DFT results

HSEsol run on tetragonal Pb3CdSnS5 [I4mm, tetragonal] finished: calculated band gap = 0.49 eV
GGA-PBE run on aluminium nitride (AlN), 2D sheet finished: calculated band gap = 2.90 eV
LDA run on In4AlGaSb6 [P3m1] finished: calculated band gap = 0.00 eV
GGA-PBE run on monoclinic Hf2ZrTiN4 [Cm, monoclinic], biaxial ε∥ = -1.5%, (010) plane finished: calculated band gap = 0.00 eV
HSE06@PBE run on tetragonal BaPbSn2O6 [P4/mmm, tetragonal], uniaxial strain ∥ [110]: -0.8% finished: calculated band gap = 2.90 eV
GGA-PBEsol run on tetragonal elemental manganese (Mn) [I4/mmm, tetragonal], under 6 GPa finished: calculated band gap = 0.00 eV; vs experiment: Mn (β, P4132) at ambient pressure: band gap = 0 eV (metallic, no gap)
revPBE run on 14H-carborundum [P3m1, trigonal], biaxial ε∥ = +1.5%, (10-10) plane finished: calculated band gap = 1.61 eV; vs experiment: unstrained SiC (hexagonal, P63mc): band gap = 3.26 eV
GGA-PBEsol run on orthorhombic silicon(IV) oxide (SiO2) [Pna2_1, orthorhombic], uniaxial strain ∥ [001]: +1.6% finished: calculated band gap = 5.65 eV; vs experiment: unstrained SiO2 (amorphous, fused silica): band gap = 9.0 eV (298 K)